First-principles data

Mg1 Mn2 Pd5 (space group I4/mmm, no. 139) | DFT (r2SCAN) | electronic density of states at the Fermi level N(EF): 0.26 per eV per atom
Al9 Ca1 Sr4 (space group R-3m, no. 166) | DFT (r2SCAN) | electronic density of states at the Fermi level N(EF): 0.43 per eV per atom
Mg1 Rh1 Sb1 (space group Pnma, no. 62) | DFT (r2SCAN) | electronic density of states at the Fermi level N(EF): 0.54 per eV per atom
Ca1 Co4 Ge4 Sn2 (space group I-42m, no. 121) | DFT (r2SCAN) | electronic density of states at the Fermi level N(EF): 0.38 per eV per atom
Te3 Ti2 (space group R-3c, no. 167) | r²SCAN+rVV10 | electronic density of states at the Fermi level N(EF): 0.41 per eV per atom
B2 Y2 Zn1 (space group Cmmm, no. 65) | DFT (r2SCAN) | electronic density of states at the Fermi level N(EF): 0.57 per eV per atom
Ni1 Rh2 Zn8 (space group Immm, no. 71) | DFT (r2SCAN) | electronic density of states at the Fermi level N(EF): 0.31 per eV per atom
Ni1 S1 Y2 (space group Cmcm, no. 63) | DFT (r2SCAN) | electronic density of states at the Fermi level N(EF): 0.65 per eV per atom
Ag1 Cu2 Se4 Si1 (space group I-42m, no. 121) | DFT (r2SCAN) | electronic density of states at the Fermi level N(EF): 0.86 per eV per atom
CaNi4Si6 (space group I-42m) | DFT (r2SCAN) | electronic density of states at the Fermi level N(EF): 0.32 per eV per atom
Al1 Ga2 Y5 (space group I4/mcm, no. 140) | DFT (r2SCAN) | electronic density of states at the Fermi level N(EF): 0.66 per eV per atom
Au3 Ba3 In1 (space group C2/m, no. 12) | DFT (r2SCAN) | electronic density of states at the Fermi level N(EF): 0.61 per eV per atom